Simulation summary

rubidium lanthanum selenide (RbLaSe4) [#125] / AMSET without the carriers' screening of phonons (r2SCAN's bands fitted to HSE06's, with spin-orbit coupling) / AMSET-predicted Seebeck coefficient α at 900 K for 10¹⁹ cm⁻³ electron doping -543 μV/K / polar optical phonon scattering rate of electrons in the pure crystal at 900 K 412.4 per ps
lithium mercury tin telluride (Li2HgSnTe4) [#121] / AMSET without the carriers' screening of phonons (r2SCAN's bands fitted to HSE06's, with spin-orbit coupling) / AMSET-predicted Seebeck coefficient α at 900 K for 10¹⁹ cm⁻³ electron doping -323 μV/K / polar optical phonon scattering rate of electrons in the pure crystal at 900 K 169.9 per ps / POP share of the total electron scattering rate at 900 K (pure crystal) 93 %
calcium cadmium telluride (CaCd2Te3) [#9] / AMSET without the carriers' screening of phonons (r2SCAN's bands fitted to HSE06's, with spin-orbit coupling) / AMSET-predicted Seebeck coefficient α at 900 K for 10¹⁹ cm⁻³ electron doping -239 μV/K / polar optical phonon scattering rate of electrons in the pure crystal at 900 K 172.9 per ps / POP share of the total electron scattering rate at 900 K (pure crystal) 94 %
Ba5OS4 [#166], temperature: 900, bands: hse06, carriers: electrons, doping: 19 / AMSET without the carriers' screening of phonons (r2SCAN's bands fitted to HSE06's, with spin-orbit coupling) / AMSET-predicted Seebeck coefficient α at 900 K for 10¹⁹ cm⁻³ electron doping -446 μV/K / AMSET-calculated power factor (PF) at 900 K, maximised over electron concentration 6.5 μW/(cm K²) / AMSET power factor at 900 K and optimal electron doping along the most favourable axis 7.1 μW/(cm K²) / n-type power factor anisotropy at 900 K (AMSET, best-axis peak over worst-axis value at the same doping) 1.5 / maximum figure of merit zT under electron doping at 900 K using an assumed lattice thermal conductivity 0.37